Simulation summary

1. Li2TiO3 in Immm, (010) surface, 5.9 Å film: DFT (PBEsol) surface energy 0.97 J/m²
2. (001) tetragonal Rb5H4Cl surface in I4/mmm, 9.3 Å film: DFT (PBE) surface energy 0.10 J/m²
3. orthorhombic CrB4 (chromium tetraboride) in Pnnm, (010) surface, 8.2 Å film: DFT-LDA (remark: doubtful: it includes the strain energy of another functional's geometry) surface energy 4.70 J/m²
4. (11-20) trigonal CuCdS2 surface in P3m1, 7.6 Å film: MACE-MPA-0 (machine-learned potential) surface energy 0.24 J/m²
5. MgO in F-43m, (110) surface, 16.3 Å film: r2SCAN meta-GGA surface energy 1.54 J/m² [measured: MgO (phase not stated): surface energy = 1.2 J/m² (single crystal, effective cleavage initiation energy, approximate mean, precracked and tested at 77 K, double-cantilever beam cleavage)]
6. (110) monoclinic Ni4MoV surface in C2/m, 9.8 Å film: PET-OMat-S (machine-learned potential) surface energy 2.85 J/m²
7. AuCu2Sn in Cmcm, (001) surface, 6.6 Å film: PET-OMAD-S (machine-learned potential) surface energy 0.92 J/m²
8. (001) monoclinic PtFeSi2 surface in P2_1, 9.3 Å film: DFT (PBEsol) (remark: doubtful) surface energy 1.86 J/m²
9. (10-10) trigonal In6P3SbAs2 surface in P31m, 12.8 Å film: PBE+D3(BJ) (remark: doubtful: it includes the strain energy of another functional's geometry) surface energy 0.66 J/m²
10. (11-20) rhombohedral ordered Ga0.6Al0.4As surface in R3m, 6.1 Å film: DFT (PBE) surface energy 0.66 J/m²
11. (010) orthorhombic HfTi2CN2 surface in Imm2, 6.5 Å film: DFT (PBEsol) surface energy 1.67 J/m²
12. BaZnF4 in Cmc21, (110) surface, 12.1 Å film: RPBE (remark: doubtful: it includes the strain energy of another functional's geometry) surface energy 0.46 J/m²
13. (111) cubic ZnAg3 surface in Pm-3m, 4.6 Å film: DFT (PBEsol) surface energy 0.94 J/m²
14. CdHgS2 in R3m, (11-20) surface, 8.3 Å film: DFT (PBEsol) surface energy 0.32 J/m²
15. (010) monoclinic AlBN2 surface in Cm, 4.0 Å film: DFT (PBEsol) (remark: doubtful: it includes the strain energy of another functional's geometry) surface energy 2.85 J/m²
16. (100) orthorhombic CoVSi surface in Pnma, 11.9 Å film: PET-MAD-S 1.6 (machine-learned potential) surface energy 3.48 J/m²
17. SrAg2As2 in P4/nmm, (100) surface, 8.8 Å film: DFT-LDA (remark: doubtful: it includes the strain energy of another functional's geometry) surface energy 0.92 J/m²
18. (001) orthorhombic ordered Hf0.5Ti0.5N surface in Pmmn, 5.3 Å film: r²SCAN+D3(BJ)-ATM surface energy 2.67 J/m²
19. (11-20) rhombohedral Ga2NP surface in R3m, 7.0 Å film: MS2 (remark: doubtful: it includes the strain energy of another functional's geometry) surface energy 0.56 J/m²
20. orthorhombic MoGe2 (molybdenum digermanide) in Pnma, (100) surface, 9.5 Å film: PET-OMat-S (machine-learned potential) surface energy 1.44 J/m²
21. tetragonal ZrO2 (zirconia) in P4_2/nmc, (100) surface, 7.2 Å film: r²SCAN+rVV10 (remark: doubtful: it includes the strain energy of another functional's geometry) surface energy 1.41 J/m² [measured: ZrO2 (tetragonal, P42/nmc): mean surface energy = 0.9 J/m² (nanostructure, surface enthalpy, nanocrystalline samples, area from XRD crystallite size, oxide melt solution calorimetry)]
22. (010) monoclinic AlGa3P3As surface in Cm, 7.9 Å film: DFT-LDA (remark: doubtful: it includes the strain energy of another functional's geometry) surface energy 0.93 J/m²
23. ZrTiO4 in I-4m2, (100) surface, 3.9 Å film: PET-MAD-S 1.6 (machine-learned potential) surface energy 0.77 J/m²
24. (110) cubic BiAuNi2 surface in Fm-3m, 8.9 Å film: DFT (PBE) (remark: doubtful: it includes the strain energy of another functional's geometry) surface energy 0.49 J/m²